compound  system  functional  remark  result
reaction TiCl* + H* → Ti* + HCl* on Al-terminated γ-TiAl(110)  -  optB88-vdW//rev-vdW-DF2  this method puts whole depositions too far uphill  energy of reaction with all species adsorbed separately 2.58 eV
polar orthorhombic (Pca21) Hf0.5Zr0.5O2 with Y on 3.12% of the cation sites and Ta on 3.12% of the cation sites  stress-free, one quasi-random Hf15Zr15YTaO64 cell  r²SCAN+rVV10  -  mean Born dynamical charge of Y 4.02 e; mean Born dynamical charge of Hf 5.25 e; mean Born dynamical charge of Zr 5.33 e; mean Born dynamical charge of Ta 6.24 e; mean Born dynamical charge of O -2.64 e